Simulation summary

* gaseous Mo(OH)2, name: dihydroxomolybdenum: ωB97M-V//ωB97X-D3(BJ) positive-ion energy change on relaxing from the neutral's geometry -0.81 eV, energy of the optimised anion relative to the vertically formed anion -0.12 eV
* gaseous GeHEt2, name: diethylhydridogermanium: ωB97M-V//ωB97X-D3(BJ) positive-ion energy change on relaxing from the neutral's geometry -0.89 eV, energy of the optimised anion relative to the vertically formed anion -0.62 eV
* gaseous SiF(SH), name: fluoro(sulfanyl)silicon: ωB97M-V//ωB97X-D3(BJ) positive-ion energy change on relaxing from the neutral's geometry -0.26 eV, energy of the optimised anion relative to the vertically formed anion -0.27 eV
* gaseous CClBr2I, name: dibromochloroiodomethane: ωB97M-V//ωB97X-D3(BJ) (remark: the ion is at best metastable) energy of the optimised, rearranged cation relative to the vertically ionised molecule -0.26 eV
* gaseous MoF5(NHMe), name: pentafluoro(methylamido)molybdenum: ωB97M-V//ωB97X-D3(BJ) (remark: the ion is at best metastable) positive-ion energy change on relaxing from the neutral's geometry -1.12 eV
* gaseous NiI, name: nickel monoiodide: ωB97M-V//ωB97X-D3(BJ) (remark: a ground state's spin is unsure) positive-ion energy change on relaxing from the neutral's geometry 0.00 eV, energy of the optimised anion relative to the vertically formed anion -0.09 eV
* gaseous Ag(PMe3), name: (trimethylphosphine)silver: ωB97M-V//ωB97X-D3(BJ) positive-ion energy change on relaxing from the neutral's geometry -0.08 eV, E_anion(relaxed, weakly bound fragments) − E_anion(neutral geometry) -0.85 eV
* gaseous PdO2, name: palladium dioxide: ωB97M-V//ωB97X-D3(BJ) (remark: a ground state's spin is unsure; spin-contaminated) positive-ion energy change on relaxing from the neutral's geometry -0.03 eV
* gaseous Au(NH3), name: amminegold: ωB97M-V//ωB97X-D3(BJ) positive-ion energy change on relaxing from the neutral's geometry -0.24 eV, E_anion(relaxed, weakly bound fragments) − E_anion(neutral geometry) -1.14 eV
* gaseous CH2FCHF2, name: 1,1,2-trifluoroethane: ωB97M-V//ωB97X-D3(BJ) positive-ion energy change on relaxing from the neutral's geometry -1.12 eV
* gaseous AsF2Br, name: bromodifluoroarsine: ωB97M-V//ωB97X-D3(BJ) positive-ion energy change on relaxing from the neutral's geometry -0.15 eV
* gaseous C7F8, name: octafluorotoluene: ωB97M-V//ωB97X-D3(BJ) positive-ion energy change on relaxing from the neutral's geometry -0.35 eV
* gaseous SnCl2(NH3), name: amminedichlorotin: ωB97M-V//ωB97X-D3(BJ) positive-ion energy change on relaxing from the neutral's geometry -0.48 eV
* gaseous YMe2, name: dimethylyttrium: ωB97M-V//ωB97X-D3(BJ) positive-ion energy change on relaxing from the neutral's geometry -0.10 eV, energy of the optimised anion relative to the vertically formed anion -0.02 eV
* gaseous NbBr2, name: niobium dibromide: ωB97M-V//ωB97X-D3(BJ) positive-ion energy change on relaxing from the neutral's geometry -0.26 eV
* gaseous In(O2CH), name: (formato)indium: ωB97M-V//ωB97X-D3(BJ) positive-ion energy change on relaxing from the neutral's geometry -0.18 eV, energy of the optimised anion relative to the vertically formed anion -0.06 eV
* gaseous Hf(CH2SiMe3)Cl3, name: trichloro(trimethylsilylmethyl)hafnium: ωB97M-V//ωB97X-D3(BJ) energy of the optimised, rearranged cation relative to the vertically ionised molecule -0.78 eV, energy of the optimised anion relative to the vertically formed anion -0.61 eV
* gaseous RhCl(OH), name: chloro(hydroxo)rhodium: ωB97M-V//ωB97X-D3(BJ) positive-ion energy change on relaxing from the neutral's geometry -0.30 eV, energy of the optimised anion relative to the vertically formed anion -0.15 eV
* gaseous RhCp(CO)(PMe3), name: carbonyl(cyclopentadienyl)(trimethylphosphine)rhodium: ωB97M-V//ωB97X-D3(BJ) positive-ion energy change on relaxing from the neutral's geometry -0.40 eV
* gaseous B(SiH3)2, name: bis(silyl)boron: ωB97M-V//ωB97X-D3(BJ) positive-ion energy change on relaxing from the neutral's geometry -0.30 eV, energy of the optimised anion relative to the vertically formed anion -0.34 eV
* gaseous PtBr2(CO), name: dibromo(carbonyl)platinum: ωB97M-V//ωB97X-D3(BJ) positive-ion energy change on relaxing from the neutral's geometry -0.12 eV, energy of the optimised anion relative to the vertically formed anion -0.59 eV
* gaseous InF3(NHMe2), name: (dimethylamine)trifluoroindium: ωB97M-V//ωB97X-D3(BJ) change in cation energy upon optimization from the neutral structure to loosely bound fragments -2.34 eV
* gaseous Mg(NH2)(NEtMe), name: amido(ethylmethylamido)magnesium: ωB97M-V//ωB97X-D3(BJ) positive-ion energy change on relaxing from the neutral's geometry -0.24 eV
* gaseous Pd(O2CH)2, name: bis(formato)palladium: ωB97M-V//ωB97X-D3(BJ) positive-ion energy change on relaxing from the neutral's geometry -0.09 eV, energy of the optimised anion relative to the vertically formed anion -1.19 eV
* gaseous SeO2Br, name: bromodioxoselenium: ωB97M-V//ωB97X-D3(BJ) (remark: spin-contaminated) energy of the optimised, rearranged cation relative to the vertically ionised molecule -2.07 eV
* gaseous Si(NH2)(OMe), name: amido(methoxo)silicon: ωB97M-V//ωB97X-D3(BJ) positive-ion energy change on relaxing from the neutral's geometry -0.54 eV
* gaseous Ga(CF3)3, name: tris(trifluoromethyl)gallium: ωB97M-V//ωB97X-D3(BJ) positive-ion energy change on relaxing from the neutral's geometry -1.36 eV, energy of the optimised anion relative to the vertically formed anion -0.86 eV
* gaseous SrCl, name: strontium monochloride: ωB97M-V//ωB97X-D3(BJ) positive-ion energy change on relaxing from the neutral's geometry -0.04 eV, energy of the optimised anion relative to the vertically formed anion -0.06 eV
* gaseous SiCl2(NCO), name: dichloro(isocyanato)silicon: ωB97M-V//ωB97X-D3(BJ) positive-ion energy change on relaxing from the neutral's geometry -1.36 eV, energy of the optimised anion relative to the vertically formed anion -1.04 eV
* gaseous SbOBr, name: bromooxoantimony: ωB97M-V//ωB97X-D3(BJ) positive-ion energy change on relaxing from the neutral's geometry -0.32 eV, energy of the optimised anion relative to the vertically formed anion -0.22 eV
* gaseous SiF(OSiH3), name: fluoro(siloxo)silicon: ωB97M-V//ωB97X-D3(BJ) positive-ion energy change on relaxing from the neutral's geometry -0.80 eV
* gaseous GaMe2(NSi2H6), name: (disilylamido)dimethylgallium: ωB97M-V//ωB97X-D3(BJ) positive-ion energy change on relaxing from the neutral's geometry -0.74 eV